Simulation summary

| crystal | system | functional | remark | binding energy of one added H atom [eV] | volume that one added H atom takes up [Å³] | change of the cell's net moment with one H atom added [μB] |
|---|---|---|---|---|---|---|
| perovskite samarium scandate | H$_{\mathrm{i}}$ | DFT-r2SCAN | 4f moments left out | -2.87 | 3.0 | 1 |